- Pt3Ni, (100) film, about 8 Å thick, with V for the outermost Ni: r2SCAN magnetic moment 0.3 μB per atom
- UNI [P4/nmm], sheet, 2 layers: MS1 magnetic moment 0.7 μB per atom
- Cu₂InFeSe₄(100) surface [I4̄2m, tetragonal], thickness t = 5.6 Å: HSE06 magnetic moment 0.4 μB per atom
- TiNbO₄(100) surface [Pmma, orthorhombic], thickness t = 3.9 Å: r2SCAN magnetic moment 0.2 μB per atom
- Sc₂MnRh₃(100) surface [Cmmm, orthorhombic], thickness t = 4.4 Å: r²SCAN+rVV10 magnetic moment 0.8 μB per atom
- PtNiO2 [R-3m], (11-20) surface, 8.5 Å film: HSE06 (remark: not the ground state) magnetic moment 0.3 μB per atom
- Ti₄VIr₃(100) surface [I4/mmm, tetragonal], thickness t = 6.5 Å: PBEsol magnetic moment 0.2 μB per atom
- Hf₂Co₂Au(100) surface [P4/mbm, tetragonal], thickness t = 3.5 Å: HLE17 magnetic moment 0.2 μB per atom